{"formula": "monoclinic hafnium(IV) oxide", "case": "substitutional Fe on the Hf site, 1 × 10^20 defects per cm^3, each with charge -2 and 4 unpaired electrons, no scattering by free carriers, mean over crystal directions", "xc": "r²SCAN + T-matrix and Boltzmann transport", "remark": "this method missed its lab check on dopants that give free carriers; the defect's scattering is probably a little low; leaves out scattering by the defect's spin or reorientation; the host's anharmonic force constants fit less well than usual", "reduction of the lattice thermal conductivity at 300 K [%]": 14, "added thermal resistivity at 300 K [m K/kW]": 13}